First-principles data

Q: What does MS2 give for Si3C2Ge (space group Imm2) (-3% biaxial strain in the (001) plane, other dimensions held)?
A: The DOS within ~0.2 eV of E$_F$ is 0.115 states/eV per atom.

Task: estimate the PBE result for CoAl2 (space group P-3m1).
Answer: DOS within ~0.2 eV of E$_F$ 0.581 states/eV per atom, mean Fermi speed 4.798 10⁵ m/s, spin polarisation in the vicinity of the Fermi level -11.43 % and largest on-site spin moment 0.647 Bohr magnetons

Task: estimate the WC result for rhombohedral Nb$_2$Ta$_2$HfC$_5$ (space group R$\bar{3}$m) (-4.5% biaxial strain in the (0001) plane).
Answer: DOS within ~0.2 eV of E$_F$ 0.308 states/eV per atom

Q: What does PBEsol give for a two-dimensional crystal of TiTaS$_4$?
A: The DOS within ~0.2 eV of E$_F$ is 0.658 states/eV per atom, the spin polarisation in the vicinity of the Fermi level is 15.94 % and the largest on-site spin moment is 0.215 Bohr magnetons.

Task: estimate the AM05 result for LaTiO2S (space group P4/mmm) (at 4 GPa).
Answer: DOS within ~0.2 eV of E$_F$ 0.361 states/eV per atom

Task: estimate the PBEsol result for SrCaRu2O6 (space group P4/mmm) (at 12 GPa) (remark: doubtful).
Answer: DOS within ~0.2 eV of E$_F$ 0.495 states/eV per atom and largest on-site spin moment 0.814 Bohr magnetons

Q: What does WC give for rhombohedral InNiAg$_2$Au (space group R3m)?
A: The DOS within ~0.2 eV of E$_F$ is 0.448 states/eV per atom.

Q: What does vdW-DF-cx give for tetragonal AlIrCoTi (space group P4mm) (on the lattice of TiCoNiAl)?
A: The DOS within ~0.2 eV of E$_F$ is 0.595 states/eV per atom and the mean Fermi speed is 2.673 10⁵ m/s.